Simulation summary

* Pd-In-Sn-Bi compound PdIn₂SnBi (P3m1, #156): GGA-PBEsol enthalpy of formation -0.14 eV atom⁻¹
* strontium silver sulfide SrAg₂S₂ (I4/mmm, #139): HSE enthalpy of formation -0.89 eV atom⁻¹
* cesium cobalt rhodium sulfide Cs₂CoRhS₄ (Imm2, #44): r²SCAN enthalpy of formation -0.84 eV atom⁻¹
* calcium yttrium antimonide CaYSb (P4/nmm, #129): rev-vdW-DF2 (remark: doubtful: it includes the strain energy of another functional's geometry) enthalpy of formation -0.85 eV atom⁻¹
* ordered ZnS₀.₈Te₀.₂ (P3m1, #156): GGA-PBEsol enthalpy of formation -0.69 eV atom⁻¹
* yttrium gallium aluminum arsenide Y₂Ga₂AlAs₅ (R3m, #160): GGA-PBEsol enthalpy of formation -0.49 eV atom⁻¹
* V2Fe (P-3m1): r²SCAN enthalpy of formation -0.03 eV atom⁻¹
* In5Ga2As3P4 (R3m): PET-MAD-S 1.6 (machine-learned potential) enthalpy of formation -0.38 eV atom⁻¹